DFT-PBEsol run on CoNi3Ge4 (space group Pm), (011) surface, no spin finished: surface energy per unit area = 1.6 J m⁻²
DFT-r2SCAN run on Sr9Pb3O2 (space group P-3m1) finished: K_0 = 36 GPa
derived from HSE06, and from the study of self-trapping (r2SCAN, with the carrier's self-interaction removed), with any spin-orbit correction run on KOCN (space group Ima2) finished: calculated bandgap with any SOC correction, minus the depth of the hole polaron level = 4.54 eV
r2SCAN+rVV10 run on (11-20) MgScAlO4 surface (space group R3m) finished: surface energy per unit area = 1.6 J m⁻²
DFT-HSE06 run on Rh16HfW7O48 (space group Fmmm) finished: calculated band gap = 0.1 eV
DFT-r2SCAN run on YFe2B2 (space group I4/mmm) finished: shear elastic modulus = 86 GPa, Young's modulus = 215 GPa
DFT-r2SCAN run on defect chalcopyrite ZnAl2Se4, neutral Al monovacancy, Al-rich limit finished: E_f = 4.4 eV
DFT-r2SCAN run on Cu2ZnSnSe3S (space group P1) finished: shear elastic modulus = 28 GPa, Young's modulus = 74 GPa